DFT results

1. Al$_8$CuIr$_3$ [P422, No. 89]: LDA energy of formation -0.49 eV/atom
2. Ni$_2$CuMg$_3$ [P$\bar{3}$m1, No. 164]: SCAN (remark: doubtful: it includes the strain energy of another functional's geometry) energy of formation -0.14 eV/atom
3. Sc$_2$SnSe [R$\bar{3}$m, No. 166]: AM05 energy of formation -1.10 eV/atom
4. Mg2LiAg [Fm-3m]: HSE06 (remark: doubtful: it includes the strain energy of another functional's geometry) energy of formation -0.20 eV/atom
5. tetragonal lithium aluminum selenide (LiAlSe₂) [No. 140]: PET-OMAD-S (machine-learned potential) energy of formation -0.95 eV/atom
6. CdGaSbSe [R3m]: PET-OMat-S (machine-learned potential) energy of formation -0.37 eV/atom
7. Sr2Nb2S7 [Cmc21]: r2SCAN energy of formation -1.51 eV/atom
8. Ru2PtNi [Cmmm]: r2SCAN energy of formation 0.16 eV/atom